DFT results

Task: estimate the PBEsol result for the band of the bend of OH bonded to Si (2 modes per cell) at the reacting site before the step O-HfI3* + H2S → O-HfI2(SH)* + HI (earlier: HfI4 binds at O-H and loses I as HI) on OH-terminated α-cristobalite SiO₂(101) with 4.9 single Si-OH groups per nm² (cell covering 1.6 square nanometres) (remark: not checked against measurements; rough, from few k-points).
Answer: IIR per cell (in-plane, x + y) 220 km/mol

Q: What does PBEsol give for the band of the Si-O stretch of OH bonded to Si (mixed with the motion of the slab's own bonds; bend of OH bonded to Si; one mode per cell) at the reacting site after the step H2O(g) → OH* + H* (at the two atoms of one dimer (bare Si and bare Si)) on clean 2×1-reconstructed Si(001) surface (cell covering 2.4 square nanometres) (remark: not checked against measurements; the product may have lower forms)?
A: The infrared band strength per cell for out-of-plane polarisation is 1.1 km/mol.